DFT results

- tetragonal Ag14MgSn (space group P4/mmm, #123): r2SCAN unscreened plasma energy of the conduction electrons 6.71 eV, plasmonic FOM (−Re ε/Im ε) at 633 nm 3.1, total solar absorptance of an opaque surface 15 %, luminous transmittance T_lum for a 10 nm thin film 42 %, hyperbolic window width 0.00 eV, average interband contribution to Im(ε) in the 800–2500 nm range 42
- orthorhombic CuRhTi (space group Pnma, #62): r2SCAN unscreened plasma energy of the conduction electrons 3.15 eV, minimum unscreened ħω_p over polarizations 2.90 eV, lowest volume plasmon energy Ep 13.07 eV, total solar absorptance of an opaque surface 43 %, luminous transmittance T_lum for a 10 nm thin film 18 %, hyperbolic window width 0.00 eV
- CoRhGaAl (space group F-43m): r2SCAN unscreened plasma energy of the conduction electrons 4.69 eV, lowest volume plasmon energy Ep 19.84 eV, plasmonic FOM (−Re ε/Im ε) at 633 nm 0.19, total solar absorptance of an opaque surface 46 %, luminous transmittance T_lum for a 10 nm thin film 28 %, average interband contribution to Im(ε) in the 800–2500 nm range 18
- tetragonal AuNTiZr2 (space group P4/mmm, #123): r2SCAN unscreened plasma energy of the conduction electrons 3.00 eV, minimum unscreened ħω_p over polarizations 2.84 eV, lowest volume plasmon energy Ep 13.59 eV, total solar absorptance of an opaque surface 47 %, luminous transmittance T_lum for a 10 nm thin film 24 %, hyperbolic window width 0.00 eV
- cubic CaLa7 (space group Fm-3m, #225): r2SCAN unscreened plasma energy of the conduction electrons 2.62 eV, lowest volume plasmon energy Ep 9.21 eV, plasmonic FOM (−Re ε/Im ε) at 633 nm 0.78, total solar absorptance of an opaque surface 27 %, luminous transmittance T_lum for a 10 nm thin film 23 %, average interband contribution to Im(ε) in the 800–2500 nm range 63
- cubic AlTi2W (space group Fm-3m, #225): r2SCAN unscreened plasma energy of the conduction electrons 3.58 eV, lowest volume plasmon energy Ep 18.86 eV, total solar absorptance of an opaque surface 41 %, luminous transmittance T_lum for a 10 nm thin film 19 %, average interband contribution to Im(ε) in the 800–2500 nm range 37
- Ca2RuAl3 (space group P63/mmc): r2SCAN unscreened plasma energy of the conduction electrons 3.09 eV, minimum unscreened ħω_p over polarizations 2.89 eV, lowest volume plasmon energy Ep 14.60 eV, total solar absorptance of an opaque surface 44 %, luminous transmittance T_lum for a 10 nm thin film 21 %, hyperbolic window width 0.00 eV
- orthorhombic Cd3La2Sn3 (space group Pmmm, #47): r2SCAN unscreened plasma energy of the conduction electrons 4.81 eV, minimum unscreened ħω_p over polarizations 4.71 eV, lowest volume plasmon energy Ep 12.08 eV, plasmonic FOM (−Re ε/Im ε) at 633 nm 0.80, total solar absorptance of an opaque surface 30 %, luminous transmittance T_lum for a 10 nm thin film 26 %
- orthorhombic RuS4Y6 (space group Cmcm, #63): r2SCAN unscreened plasma energy of the conduction electrons 2.16 eV, minimum unscreened ħω_p over polarizations 1.61 eV, lowest volume plasmon energy Ep 13.18 eV, plasmonic FOM (−Re ε/Im ε) at 633 nm 0.15, total solar absorptance of an opaque surface 47 %, luminous transmittance T_lum for a 10 nm thin film 46 %
- orthorhombic Ga2GeSrZn (space group Imm2, #44): r2SCAN unscreened plasma energy of the conduction electrons 3.94 eV, minimum unscreened ħω_p over polarizations 2.92 eV, lowest volume plasmon energy Ep 13.21 eV, total solar absorptance of an opaque surface 42 %, luminous transmittance T_lum for a 10 nm thin film 15 %, hyperbolic window width 0.14 eV
- Y2Pd3ZnGa4 (space group P-4m2): r2SCAN unscreened plasma energy of the conduction electrons 5.19 eV, minimum unscreened ħω_p over polarizations 3.43 eV, lowest volume plasmon energy Ep 13.54 eV, plasmonic FOM (−Re ε/Im ε) at 633 nm 0.99, total solar absorptance of an opaque surface 32 %, luminous transmittance T_lum for a 10 nm thin film 42 %
- hexagonal B2Pt6Y (space group P6/mmm, #191): r2SCAN unscreened plasma energy of the conduction electrons 5.44 eV, minimum unscreened ħω_p over polarizations 5.27 eV, total solar absorptance of an opaque surface 40 %, luminous transmittance T_lum for a 10 nm thin film 21 %, hyperbolic window width 0.00 eV, average interband contribution to Im(ε) in the 800–2500 nm range 22
- hexagonal Ca3Ga3Ge2Rh (space group P-62m, #189): r2SCAN unscreened plasma energy of the conduction electrons 3.81 eV, minimum unscreened ħω_p over polarizations 3.17 eV, lowest volume plasmon energy Ep 13.78 eV, total solar absorptance of an opaque surface 48 %, luminous transmittance T_lum for a 10 nm thin film 21 %, hyperbolic window width 0.00 eV
- cubic lanthanum hexaboride (LaB6) (space group Pm-3m, #221): r2SCAN unscreened plasma energy of the conduction electrons 5.54 eV, lowest volume plasmon energy Ep 1.77 eV, transparency window width above the plasmon energy 0.22 eV, total solar absorptance of an opaque surface 45 %, luminous transmittance T_lum for a 10 nm thin film 66 %, average interband contribution to Im(ε) in the 800–2500 nm range 1.1 [experiment: plasma energy = 4.3 eV]
- monoclinic AgAl4Mg (space group C2/m, #12): r2SCAN unscreened plasma energy of the conduction electrons 8.73 eV, minimum unscreened ħω_p over polarizations 8.03 eV, lowest volume plasmon energy Ep 14.58 eV, plasmonic FOM (−Re ε/Im ε) at 633 nm 0.84, total solar absorptance of an opaque surface 17 %, luminous transmittance T_lum for a 10 nm thin film 10 %
- trigonal GeSe3Si (space group P-31m, #162): r²SCAN+rVV10 unscreened plasma energy of the conduction electrons 2.45 eV, minimum unscreened ħω_p over polarizations 2.07 eV, lowest volume plasmon energy Ep 0.92 eV, transparency window width above the plasmon energy 0.00 eV, total solar absorptance of an opaque surface 68 %, luminous transmittance T_lum for a 10 nm thin film 45 %
- rhombohedral BaCuInPd (space group R3m, #160): r2SCAN unscreened plasma energy of the conduction electrons 4.99 eV, minimum unscreened ħω_p over polarizations 2.41 eV, lowest volume plasmon energy Ep 9.08 eV, plasmonic FOM (−Re ε/Im ε) at 633 nm 0.43, total solar absorptance of an opaque surface 40 %, luminous transmittance T_lum for a 10 nm thin film 48 %
- trigonal PtTiZn (space group P-3m1, #164): r2SCAN unscreened plasma energy of the conduction electrons 3.03 eV, minimum unscreened ħω_p over polarizations 2.48 eV, lowest volume plasmon energy Ep 14.65 eV, plasmonic FOM (−Re ε/Im ε) at 633 nm 0.01, total solar absorptance of an opaque surface 41 %, luminous transmittance T_lum for a 10 nm thin film 21 %
- Sc5MgIr4 (space group P4/mmm): r2SCAN unscreened plasma energy of the conduction electrons 3.39 eV, minimum unscreened ħω_p over polarizations 3.31 eV, lowest volume plasmon energy Ep 12.75 eV, plasmonic FOM (−Re ε/Im ε) at 633 nm 0.57, total solar absorptance of an opaque surface 40 %, luminous transmittance T_lum for a 10 nm thin film 38 %
- tetragonal Ag4In3Sr2Zn (space group P-4m2, #115): r2SCAN unscreened plasma energy of the conduction electrons 5.23 eV, minimum unscreened ħω_p over polarizations 4.37 eV, lowest volume plasmon energy Ep 9.49 eV, plasmonic FOM (−Re ε/Im ε) at 633 nm 1.4, total solar absorptance of an opaque surface 25 %, luminous transmittance T_lum for a 10 nm thin film 39 %
- Ca6AuIn5 (space group Cmmm): r2SCAN unscreened plasma energy of the conduction electrons 5.17 eV, minimum unscreened ħω_p over polarizations 5.12 eV, lowest volume plasmon energy Ep 10.70 eV, plasmonic FOM (−Re ε/Im ε) at 633 nm 0.72, total solar absorptance of an opaque surface 32 %, luminous transmittance T_lum for a 10 nm thin film 38 %
- orthorhombic Ag2LaZn5 (space group Immm, #71): r2SCAN unscreened plasma energy of the conduction electrons 5.66 eV, minimum unscreened ħω_p over polarizations 4.55 eV, lowest volume plasmon energy Ep 11.62 eV, plasmonic FOM (−Re ε/Im ε) at 633 nm 0.91, total solar absorptance of an opaque surface 28 %, luminous transmittance T_lum for a 10 nm thin film 27 %
- ScHf4C3N2 (space group R-3m): r2SCAN unscreened plasma energy of the conduction electrons 4.22 eV, minimum unscreened ħω_p over polarizations 3.10 eV, lowest volume plasmon energy Ep 1.23 eV, transparency window width above the plasmon energy 0.00 eV, total solar absorptance of an opaque surface 58 %, luminous transmittance T_lum for a 10 nm thin film 44 %
- FeSi-type GaPt: r2SCAN unscreened plasma energy of the conduction electrons 3.31 eV, lowest volume plasmon energy Ep 18.17 eV, total solar absorptance of an opaque surface 46 %, luminous transmittance T_lum for a 10 nm thin film 19 %, average interband contribution to Im(ε) in the 800–2500 nm range 26